We ran transition-state theory on r2SCAN+rVV10 on the reaction Ga-O-H* + GaMe3 → Ga-O-GaMe2* + CH4 (next cycle's ligand exchange; following O-H* + GaMe3 → O-GaMe2* + CH4 and then O-GaMe2* + H2O → O-GaMe(OH)* + CH4 and then O-GaMe(OH)* + H2O → O-Ga(OH)2* + CH4; the grafted Ga is bonded to one O and one OH of the surface) on (101) face of α-cristobalite (SiO₂) bearing 4.9 single silanols (≡Si–OH) per square nanometre (1.63 nm² cell) (remark: this method missed its lab check on barriers; a higher saddle may lie on the way; a lower path may exist; the starting surface has a lower form) and found that its base-10 log of the elementary-step rate constant, in s⁻¹, from the adsorbed initial state at 300 °C is 5.4 and its base-10 log of the elementary-step rate constant, in s⁻¹, from the adsorbed initial state at 400 °C is 6.6.